Simulation summary

Q: What does r²SCAN molecular dynamics give for the recoil ejection of Zn from the surface of bare (10-10) surface of wurtzite ZnO (kick 25° from the outward normal at a random open azimuth to the Zn atom, which has 3 Zn-O bonds to the surface and lies 0.34 Å below the highest atom, 1.34 nm² cell at 0 K, one trajectory after a recoil of 9.671 eV)?
A: The sphere-integrated magnetic moment on the Zn after 11.55 fs is 0.00 μB, the sphere-integrated magnetic moment on the Zn after 22.68 fs is 0.00 μB, the sphere-integrated magnetic moment on the Zn after 35.76 fs is 0.21 μB, the sphere-integrated magnetic moment on the Zn after 51.78 fs is 0.36 μB, the sphere-integrated magnetic moment on the Zn after 72.76 fs is 0.32 μB and the sphere-integrated magnetic moment on the Zn after 102.76 fs is 0.11 μB.